Computed values

PBE0@PBE run on ordered Ge0.25Si0.75O2 [C2/m], biaxial ε∥ = -3%, (100) plane finished: theoretical smallest direct gap = 7.044 eV